DFT results

Within r2SCAN+rVV10, one CH4 molecule in densified amorphous SiO₂ network (site of lowest insertion energy in one supercell, nearest atom of the unperturbed glass 2.84 Å from its center, tightest contact H–O 2.25 Å, thermal motion neglected) (remark: the glass is a bond-switching model) is found to have a rigid-host harmonic frequency ω of guest mode 13 (in descending order of frequency) of 240 cm⁻¹, a rigid-host harmonic frequency ω of guest mode 14 (in descending order of frequency) of 180 cm⁻¹ and a rigid-host harmonic frequency ω of guest mode 15 (in descending order of frequency) of 120 cm⁻¹.